DFT results

Pca2_1 Hf0.5Zr0.5O2 (011) slab in vacuum (8 cation layers), polar axis c, Hf and Zr in alternate planes, at +3% biaxial strain, with 1 × (OH⁻ added on the positive face and H⁺ added on the negative face) per 40 Å² cell by LDA on r2SCAN+rVV10 geometries (remark: not checked against measurements) -> surface energy γ (mean of both faces, relative to the equally strained crystal and free H2O at 0 K) 1.26 J m-2, energy relative to the bulk monoclinic (P21/c) phase without strain and free H2O at 0 K 538.8 meV per cation, bulk energy change from the unstrained monoclinic (P21/c) phase to the parent crystal at the slab's strain 147.6 meV per cation
a-SiO2 (4.1 F/nm²), etch step (*O)SiF3 + CF4(g) → *OCF3 + SiF4(g) (CF4 breaking the last Si-O back bond; once the site has reacted with 1 HF), four-coordinate Si site, Si-F = 1.56/1.57/1.57 Å and Si-O = 1.61 Å in the initial state, 1.61 Å bond dissociates, 1.45 nm² periodic cell by transition-state theory on HSE06-D3(BJ)//r2SCAN+rVV10 (remark: r2SCAN+rVV10 missed its lab check on barriers; one patch of a glass that a learned potential made; one site of one small amorphous model; the surface is metastable, as it has a lower form) -> log10 of the reaction rate per free site in s⁻¹ from the gas phase at 1 Torr and 25 °C -53.8, log10 of the reaction rate per free site in s⁻¹ from the gas phase at 1 Torr and 250 °C -30.1, log10 of the reaction rate per free site in s⁻¹ from the gas phase at 1 Torr and 600 °C -17.3, log10 of the rate constant in s⁻¹ for passage from the adsorbed state through the TS at 25 °C -44.5
step with initial state cyclo[C(C(C)(CH3))CHCHC(CO)CHCH]* and final state cyclo[C(C(C)(CH3))CHCHC(C)CHCH]* + O* on Ru (10-11) by harmonic transition-state theory on RPBE//rev-vdW-DF2 -> decadic logarithm of the forward rate coefficient in s⁻¹ at 200 °C 2.8, decadic logarithm of the forward rate coefficient in s⁻¹ at 300 °C 4.6, decadic logarithm of the forward rate coefficient in s⁻¹ at 400 °C 5.9, log10 of the backward rate constant in site⁻¹ s⁻¹ at 300 °C and unit coverages -0.8
rutile cell of 16 TiO2 formula units in which hafnium replaces 1 of the titanium atoms, stress-free, space group Fmmm by r2SCAN+rVV10 (remark: not checked against measurements) -> average length of the bonds to titanium 1.957 angstrom, shortest Ti bond length 1.927 angstrom, ECoN(Ti) 6, maximum Ti displacement from the ideal position 0.05 angstrom, average length of the bonds to hafnium 2.053 angstrom, shortest Hf bond length 2.053 angstrom
NiSi [Pnma], MnP-type structure, axes b < a < c, in shear on (010) along [001], other stresses relaxed by PBEsol (remark: the same calculation in r2SCAN missed its lab check; not well converged with the k-mesh, so an early peak may not be real) -> theoretical shear strength at the first true-stress peak 9.91 GPa
amorphous InGaZnO4 of low density (4.75 g/cm³), Ga atom (bonded to 4 O at 1.78 to 1.91 Å), defect-free, quenched sample 7 by LAK on r2SCAN geometries (remark: such values missed their lab check; a learned potential made the glass; the sign means little, as η is near 1) -> C_Q(⁷¹Ga) 20.2 MHz
gas-phase dissociative ionization e⁻ + MoCp2Cl2 → MoCpCl2⁺ + Cp + 2 e⁻ by r2SCAN-D4//ωB97X-D3(BJ) (remark: not checked against measurements) -> thermochemical threshold at 0 K 9.45 eV
In2 Ir1 Li1 [Fm-3m, #225], cell and coordinates from the r²SCAN meta-GGA by PBEsol + Boltzmann transport with a constant relaxation time (remark: the same calculation in r2SCAN missed its lab check on Hall coefficients for a constant mean free path) -> ordinary Hall effect (OHE) coefficient at 295 K (weak field, negative for electrons) 1.36 ×10⁻¹⁰ m³/C
zb-GaN:La with La on 25% of cation sites, fully relaxed, single Ga36La12N48 SQS by r2SCAN+rVV10 -> volume per cation 26.69 Å³
gaseous Si(GeH3)(OMe)3, name: (germyl)trimethoxysilane by ωB97M-V//ωB97X-D3(BJ) (remark: not checked against measurements) -> ionisation energy (vertical) 9.64 eV, adiabatic ionization energy (AIE) 8.50 eV
product complex of the gas-phase ligand exchange Cu(acac)2 + BH3 → CuH(acac) + BH2OC(CH3)(CHC(CH3)(O)), doublet; acac: acetylacetonate by ωB97M-V//ωB97X-D3(BJ) (remark: not checked against measurements) -> enthalpy change from the free reactants at 298 K -86.0 kJ/mol
baddeleyite-type HfO2, Ba substitutional on Hf (Ba_Hf) by HSE06 (remark: this charge state isn't settled) -> r_min(Ba–O), charge state q = -1 2.35 angstrom, off-center displacement of Ba (charge state -1) 0.42 angstrom, r_min(Ba–O), charge state q = -2 2.32 angstrom, off-center displacement of Ba (charge state -2) 0.23 angstrom
diamond cubic Si [Fd-3m], C on Si's site next to interstitial F, charge 0, spin 1/2, about Cs symmetry, nucleus: Si with 1 F at 1.83 Å, 1 C at 1.95 Å and 2 Si at 2.38 to 2.39 Å, with the most spin by DD-PBE0 on HSE06 geometries (remark: this charge is never the stable one; probably depends on the cell's size; the isotropic part lacks core polarization) -> A_iso(²⁹Si) -119 MHz, ²⁹Si dipolar hyperfine coupling T (A∥ = a_iso + 2T) -16.0 MHz
the gas-phase ligand exchange SiH(CH3)3 + Zn(C2H5)2 → Si(CH2CH3)(CH3)3 + ZnH(C2H5) by PBE0-D3(BJ)//ωB97X-D3(BJ) (remark: not checked against measurements) -> activation enthalpy at 298 K relative to the separated reactants on the singlet surface 131.1 kJ/mol
fluorinated beta-Ga2O3(010), 11.6 F/nm², ligand transfer F* + HBr → Br* + HF, which hands Br to a top Ga atom (originally bonded to 3 F and 2 O), 1.37 nm² slab cell by RPBE//r2SCAN+rVV10 (remark: r2SCAN+rVV10 missed its lab check on barriers; the barrier may be largely the molecule's release from another site; the surface is metastable, as it has a lower form; this method's largest rise lies between other states) -> activation barrier relative to the adsorbed state -0.01 eV, apparent activation barrier relative to the separated reactants 0.00 eV, Ea,rev (from the adsorbed products) 0.80 eV, largest cumulative energy rise from any state to a later one on the reaction and desorption pathway 0.42 eV
amorphous SiO2 with an orthorhombic Hf0.5Zr0.5O2(100) overlayer, Zr atom (bonded to 6 O at 2.06 to 2.33 Å; 2.3 Å from the defect's centre; 0.9 Å into the orthorhombic Hf0.5Zr0.5O2 from the interface) at an O vacancy (charge -2; 0.3 Å into the orthorhombic Hf0.5Zr0.5O2 from the interface) in a stack by PBEsol ΔSCF on HSE06 geometries (remark: atoms' shifts narrowly missed their lab check; one small model of the interface; the alloy is an ordered stand-in) -> core-level Zr 3d binding-energy shift (relative to the mean line inside the orthorhombic Hf0.5Zr0.5O2 without the defect) -1.57 eV, initial-state part of the Zr 3d shift (relative to the mean line inside the orthorhombic Hf0.5Zr0.5O2 without the defect) -0.97 eV, final-state (screening) component of the Zr 3d binding-energy shift with respect to the mean peak position inside the orthorhombic Hf0.5Zr0.5O2 without the defect -0.60 eV